Task: estimate the r²SCAN result for the yttrium carbodiimide (100) surface [C2/m, no. 12].
Answer: surface energy 0.5 J/m2

Q: What does r2SCAN+rVV10 give for the indium oxychloride (11-20) surface [R3m, no. 160]?
A: The surface energy is 0.9 J/m2.

Task: estimate the r²SCAN result for the orthorhombic lanthanum tantalate (081) surface (remark: perhaps lowered by a distortion).
Answer: surface energy 1.0 J/m2

Task: estimate the r²SCAN result for the Be17Ta2 (10-11) surface [R-3m, no. 166].
Answer: surface energy 2.7 J/m2

Task: estimate the r2SCAN+rVV10 result for the In6HgTe4 (011) surface [P-1, no. 2].
Answer: surface energy 0.4 J/m2

Task: estimate the r²SCAN result for the Ti3Sr4GeO12 (10-11) surface [R-3m, no. 166].
Answer: surface energy 1.5 J/m2

Q: What does r2SCAN+rVV10 give for the silver bismuth sulfide (01-15) surface [R-3m, no. 166]?
A: The surface energy is 0.5 J/m2.

Task: estimate the r²SCAN result for the Hf5Mg2B8 (0001) surface [P-3m1, no. 164].
Answer: surface energy 0.9 J/m2

Q: What does r²SCAN give for the Ni2AcAs2 (001) surface [Pnma, no. 62] (no spin)?
A: The surface energy is 1.1 J/m2.

Task: estimate the r²SCAN result for the InCuSi2P4 (110) surface [I-4, no. 82].
Answer: surface energy 1.1 J/m2

Task: estimate the r²SCAN result for the Zr5Ge2 (31-1) surface [C2/c, no. 15].
Answer: surface energy 1.8 J/m2

Q: What does r²SCAN give for the strontium orthosilicate (011) surface [Pnma, no. 62] (remark: perhaps lowered by a distortion)?
A: The surface energy is 1.0 J/m2.